DFT results

ferroelectric orthorhombic HfO2, (La_{Hf} + N_{O}) complex, energetically preferred configuration in each charge state by DD-r2SCAN (remark: not checked against measurements) => relaxation volume (charge +1, Fermi level at the valence band top) 15.5 Å³, relaxation volume (charge +1, Fermi level at the conduction band bottom) 17.3 Å³